Formula & Space group & System & observed & Functional & Remark & Result \\
\hline
Si3N4 & P63/m & Sb migration by the interstitial mechanism, β-phase, charge +1 & - & HSE06 & - & migration energy (E_m) parallel to [0 0 1] 0.10 eV \\
Heusler Co2ZrSn & Fm-3m & (110) surface, ending in Co2ZrSn over Co2ZrSn & - & r2SCAN & - & specific surface energy 1.95 J/m2 \\
beta′-MoO3 & P21/c & (001) surface, ending in half a plane of O over Mo2O3, O, O, Mo2O3 and 4 O, from the bulk band edges & MoO3 (Pnma): ionisation energy 9.5 eV & HSE06 & - & ionization energy 8.90 eV \\
InBF₄ & Pnma & (001) facet, F-terminated, with F and In beneath & - & r2SCAN & - & specific surface energy 0.09 J/m2 \\
lead manganese iodide Pb₂MnI₆ & P-31m & - & - & r2SCAN+U+rVV10 & - & monolayer E_vac − E_VBM 6.44 eV; single-layer electron affinity 3.40 eV; net magnetisation M of the isolated layer 5 μB per formula unit; monolayer thickness between outermost atomic centers 3.55 Å; monolayer strain on release from the crystal 0.0 %; bulk interlayer spacing 6.98 Å \\
lithium iridium silicide Li₂IrSi₃ & P6₃/mmc & (0001) facet, terminated by a half layer of Si, with Li beneath & - & r2SCAN & - & perpendicular relaxation of the outermost silicon atoms away from the slab's central plane -0.19 Å \\
YBS3O12 & C2/c & Ge on B's site, in the growth that favours it most & - & r2SCAN with HSE06 band edges & - & defect formation energy at the valence band maximum (q = +1) -1.49 eV; defect formation energy at the valence band maximum (q = 0) 2.23 eV; defect formation energy at the valence band maximum (q = -1) 5.54 eV \\
YZrSb & I4/mmm & (101) surface, ending in half a plane of Zr over Y & - & r2SCAN+rVV10 & - & half the trace of the surface stress tensor (tensile positive) 1.3 N/m \\
Fe₂O(SO₄)₂ & C2/m & (110) facet, terminated by a half layer of O, with O, S, a half layer of O and Fe beneath, from the bulk band edges & - & r2SCAN+U & - & ionization energy 9.04 eV \\
indium bismuth antimonide In₂BiSb & I-42d & (101) facet, terminated by a half layer of Bi, with In beneath & - & r2SCAN+rVV10 & - & surface energy averaged over both terminations 0.58 J/m2; tensile surface stress averaged over both faces and all in-plane directions 0.9 N/m \\
ilmenite-type TiSnO3 & R-3 & O vacancy & - & DD-RSH-CAM & further charges may be stable & double donor level (2+/+) above E_v 1.03 eV; double donor level (2+/+) below E_c 1.48 eV; donor level (+/0) above E_v 1.41 eV; donor ionization energy (+/0) 1.10 eV \\
GaAlAsP & R3m & (11-20) surface, ending in GaAlAsP over GaAlAsP, from the bulk band edges & - & r2SCAN & - & ionization energy 5.51 eV \\